Calculated properties

a-InGaO (In:Ga = 1:2), O atom (bonded to 1 In and 2 Ga; 3.06 Å from the defect) at an O vacancy holding one H (charge -1; as H on metal; the missing O was bonded to 2 In and 1 Ga; nearest metals In at 1.6 Å, Ga at 1.8 Å, In at 2.5 Å, Ga at 3.1 Å and Ga at 3.3 Å) by LAK on r2SCAN geometries (remark: such values missed their lab check; a learned potential made the glass; metals trap two of the electrons, and in HSE06 such forms are almost never as stable as charge +1) → ¹⁷O quadrupole coupling constant (C_Q) 5.06 MHz